Computed values

Mg₃CdS₄ (#156) was studied in PBE, where its atomic volume equals 24 Å³/atom.

Within SevenNet-l3i5 (machine-learned potential), MoTiCN (#160) is found to have a lowest zone-center optical phonon frequency (negative if imaginary) of 96.08 cm⁻¹.

Within PBEsol, PbCdSSe (#160) is found to have a length of lattice vector a of 4.076 angstrom, a unit cell dimension c of 19.92 angstrom, a density ρ of 7.486 g/cm³, a ⟨dNN⟩ of 2.815 angstrom, a shortest S–neighbor distance in the first coordination shell of 2.733 angstrom and a maximum first-shell bond length around sulfur of 2.959 angstrom.

Si₅Ge₃ (#215) was studied in r2SCAN, where its calculated band gap equals 0.7 eV.